DFT results

When HfO$_2$:Ba (Pca2₁, 3.12% cation-site substitution, 1.56% of O sites vacant for charge balance) ((111) film at -1% biaxial strain, one quasi-random Hf31BaO63 cell, uniform polarization reversal with the polar and spacer layers swapping roles) is calculated with r²SCAN (remark: the same calculation in r2SCAN+rVV10 missed its lab check; the saddle didn't fully converge; real films switch at far lower fields), the E$_c$ (intrinsic, max. path slope, forward) is 12.9 MV/cm and the intrinsic coercive field from the maximum slope of the switching path, backward is 7.8 MV/cm.

When Sn on Ga's site in zinc-blende GaAs (F-43m) (charge +1, no free-carrier scattering, 1e20 defects/cm³) is calculated with PBEsol (partly with r2SCAN force constants) + T-matrix and Boltzmann transport (remark: the same calculation in r2SCAN missed its lab check on dopants that give free carriers; the defect's scattering is probably a little low), the loss of lattice thermal conductivity (LTC) at 300 K is 18 % and the extra thermal resistivity at T = 300 K is 6.1 m K/kW.

We ran ωB97M-V//ωB97X-D3(BJ) on the gas-phase dissociation AlMe2(NHMe)⁺ → AlMe2⁺ + NHMe (remark: not checked against measurements) and found that its 0 K dissociation energy is 2.21 eV.

When the gas-phase dissociation SiH3(CH2SiMe3) → SiH3 + CH2SiMe3 is calculated with ωB97M-V//ωB97X-D3(BJ) (remark: not checked against measurements), the ΔE$_{diss}$(0 K) is 3.81 eV.

We ran RPBE on Al segregant at the N-terminated Rh(111)/TiN(111) coincidence interface (one solute atom per 1.00 nm², matched at 16:13 surface cells, rotated by 13.9°, TiN strained by -0.4% and -0.4%) (remark: not checked against measurements; an idealized interface, with no sites tried inside the TiN) and found that its min E$_{seg}$ vs. substitutional solute in bulk Rh (E$_{seg}$ < 0: segregation favored) is -0.21 eV.

We ran r²SCAN on an O atom (bonded to 2 In and 1 Ga; to 1 In and 2 Ga without the defect; 3.83 Å from the defect) at an O vacancy (charge 0; the missing O was bonded to 1 In and 2 Ga; nearest metals Ga at 1.7 Å, Ga at 1.7 Å, In at 2.5 Å, In at 2.9 Å and Ga at 3.2 Å) in a-In-Ga-O (cation ratio In:Ga = 1:1) (remark: such values missed their lab check; a learned potential made the glass) and found that its ¹⁷O quadrupole coupling C_Q (eQV_zz/h) is 4.44 MHz and its EFG asymmetry parameter η is 0.63.

We ran transition-state theory with Eckart tunneling on ωB97M-V//ωB97X-D3(BJ) on the homogeneous gas-phase silylation step Ti(CH$_3$)Cl$_3$ + Si$_2$H$_6$ → Ti(SiH$_3$)(CH$_3$)Cl$_2$ + SiH$_3$Cl (remark: not checked against measurements) and found that its log10(k$_∞$/cm³ molecule⁻¹ s⁻¹) at 100 °C is -39.1, its log10(k$_∞$/cm³ molecule⁻¹ s⁻¹) at 200 °C is -34.0, its log10(k$_∞$/cm³ molecule⁻¹ s⁻¹) at 300 °C is -30.7 and its log10(k$_∞$/cm³ molecule⁻¹ s⁻¹) at 400 °C is -28.3.

We ran ωB97M-V//r2SCAN+rVV10 on atomic O adsorbed on hydroxylated β-Ga2O3(010), with 5.8 terminal OH and 5.8 bridging OH per nm² (coverage 0.73 per nm²) (remark: not checked against measurements; at best metastable, as a reacted form is lower in r2SCAN+rVV10; a bond of the surface opens) and found that its adsorbate binding energy E$_b$ (more negative = stronger binding) is -1.61 eV and its E$_{ads}$ (vs. ½ O$_2$) is 1.07 eV.

We ran ωB97X-D3(BJ) on gaseous Mo(CF3)Cl5⁻ (doublet, anion of: pentachloro(trifluoromethyl)molybdenum) and found that its θ$_{max}$(Cl–Mo–Cl) is 172 degrees.

We ran DD-PBE0 on r2SCAN+rVV10 geometries on rutile TiO$_2$ with 2 Ti replaced by B and 1 oxygen vacancy in a supercell of 8 formula units (lowest arrangement found, stress-free, space group P1) (remark: not checked against measurements; the rutile cell is probably only metastable) and found that its calculated electronic band gap is 4.03 eV.

We ran r2SCAN+rVV10 on a free-standing (111) film of 5 cation layers cut from monoclinic (P21/c) ZrO2 (bare) (remark: not checked against measurements) and found that its γ$_{surf}$ (mean of both faces) is 1.56 J m-2, its relative energy with the bulk monoclinic (P21/c) phase set to zero is 482.4 meV per cation and its magnitude of the vacuum-level offset between the two faces is 0.00 eV.

When an H atom (of a hydroxyl; nearest O at 1.021 and 1.49 Å; its O has In at 2.19 Å (which has 6 O), In at 2.21 Å (6 O), In at 2.26 Å (6 O)) at interstitial H (charge +1; as a hydroxyl; nearest metals Ga at 2.5 Å, Ga at 2.6 Å, In at 2.6 Å, In at 2.7 Å and In at 2.7 Å) in amorphous InGaZnO4 (cooled at 3 K/ps) is calculated with LAK on r2SCAN geometries (remark: such values missed their lab check, which had only other elements; a learned potential made the glass), the ²H quadrupole coupling C_Q (eQV_zz/h) is 0.140 MHz and the EFG asymmetry parameter η is 0.09.

We ran BEEF-vdW on rev-vdW-DF2 geometries on an ordered monolayer of the phosphonic acid C12H27O3P (R-PO(OH)2 → RPO3* + H2, R = dodecyl) on clean gold (111) surface (3.92 molecules per nm², 2 per cell) (remark: not checked against measurements; without the herringbone reconstruction) and found that its reaction energy per molecule relative to the uncoated surface and gas-phase molecules (negative = favorable) is 0.92 eV and its substrate work function before coating is 5.39 eV.

We ran a mean-field microkinetic model on rev-vdW-DF2 (worse than guessing on published processes) on thermal ALD of NiSi on Ni/Si-terminated NiSi(111) from NiCp(NO), then SiH4, then H2 (doses: 10 Pa for 2 s then 100 Pa for 10 s then 100 Pa for 10 s, with 5 s purges) (remark: this model missed its lab check; the model has no sink for the precursor's carbon, so any that stays limits growth; saturation is unsure, as dense layers rebuild the surface; self-limited growth, with solid SiO2 favoured) and found that its net areal density of Ni atoms added per cycle at 200 °C is 0.37 atoms/nm² and its net areal density of Si atoms added per cycle at 200 °C is 0.29 atoms/nm².

We ran HSE06 on r2SCAN geometries on an O atom (bonded to 2 In and 1 Ga; 2.61 Å from the defect) at interstitial H (charge +1; as a hydroxyl; nearest metals Zn at 2.5 Å, In at 2.6 Å, Ga at 2.6 Å, In at 2.7 Å and In at 3.0 Å) in amorphous mixed oxide of indium, gallium and zinc in the atomic proportions 4:1:1 (remark: such values missed their lab check; a learned potential made the glass) and found that its ¹⁷O quadrupole coupling C_Q (eQV_zz/h) is 5.08 MHz.

We ran r2SCAN on HSE06 geometries on interstitial Au in monoclinic HfO2 (P21/c) (charge +2, spin 1/2, about Ci symmetry, nucleus: O with 1 Au at 2.09 Å and 3 Hf at 2.13 to 2.26 Å, 2.09 Å from the atom with the most spin, mean of 2 alike) (remark: this charge is never the stable one; in a test radical the isotropic part was over 25% off the all-electron value) and found that its a$_{iso}$(¹⁷O) is -46.1 MHz and its axial component of the ¹⁷O hyperfine tensor, (A∥ − A$_{iso}$)/2 is -23.5 MHz.

We ran r2SCAN-D4//ωB97X-D3(BJ) on the reaction Mo(C₆H₆)(CO)₂(g) → Mo(CO)₂(g) + C₆H₆(g) (remark: not checked against measurements; a ground state's spin is unsure) and found that its ΔE$_{diss}$(0 K) is 2.83 eV.

We ran RPBE//r2SCAN+rVV10 on the reaction BuPO3H2 → O2P(OH)Bu* + H* (by O-H scission; BuPO3H2 = butylphosphonic acid) on bare W(110) (1.13 nm² cell) (remark: r2SCAN+rVV10 missed its lab check on barriers) and found that its barrier height measured from the adsorbed state is 0.30 eV and its apparent barrier (transition state vs. separated reactants) is -0.20 eV.

We ran r2SCAN-D4/SMD//B3LYP-D4 on H$_2$PO$_4$⁻-mediated hydrolysis of the Si–O linkage in the SiO$_2$ model compound SiF$_3$-OSi(OH)$_3$ under aqueous conditions (3 further explicit waters, etchant at 1 mol/L, a second alternative to the lowest path found, associative path) (remark: this method missed its lab check; the vibrations don't confirm a saddle) and found that its maximum Gibbs energy rise from the reactants or any minimum to a later transition state at 25 °C is 56.2 kJ mol⁻¹.

We ran harmonic transition-state theory on optB88-vdW//rev-vdW-DF2 on the reaction CF3* → CF2* + F* on Co(0001) (remark: the same calculation in rev-vdW-DF2 missed its lab check on barriers) and found that its 200 °C forward rate constant, log10(k/s⁻¹) is 11.0, its 300 °C forward rate constant, log10(k/s⁻¹) is 11.4, its 400 °C forward rate constant, log10(k/s⁻¹) is 11.6 and its lg(k$_{rev}$/s⁻¹) at 300 °C, site-normalised, unit coverages is 5.4.

We ran B2GP-PLYP-D3(BJ)//ωB97X-D3(BJ) on gaseous PtOCl2 (name: dichlorooxoplatinum) (remark: not checked against measurements) and found that its vertical detachment energy of the anion is 3.90 eV.

We ran r2SCAN+rVV10 on one Ir atom on free-standing nanoporous graphene with a pore made by removing one carbon hexagon, its 6 rim atoms replaced by N (where it lands, in a periodic sheet of 66 atoms) and found that its E$_{vac}$ − E$_F$ on the atom's side is 4.11 eV.

When BCl$_3$ adsorbed on fluorinated bixbyite Y$_2$O$_3$(111) with 3.1 bridging F per nm² (coverage 0.52 per nm², intact) is calculated with RPBE-D3//r2SCAN+rVV10 (remark: not checked against measurements), the adsorbate binding energy E$_b$ (more negative = stronger binding) is -2.37 eV.

We ran r2SCAN with HSE06 band edges on Mg on Sc's site in ScAl7N8 (Cm) (an ordered alloy, with the pure elements as reservoirs) (remark: not checked against measurements) and found that its defect formation energy with E$_F$ halfway between the VBM and CBM is 1.90 eV and its lowest-formation-energy charge state at midgap is -1 e.